Simulation summary

CoPt6Ni5 (Immm); EAM (force field); bulk modulus 217 GPa
Ti2Rh2In (P4/mbm); MACE-MPA-0 (machine-learned potential); bulk modulus 147 GPa
BaIn2SnO6 (R-3), on the lattice of SrIn2SnO6; DFT-r2SCAN; bulk modulus 128 GPa
Ag2NiSnS4 (I-4); DFT-PBEsol; bulk modulus 70 GPa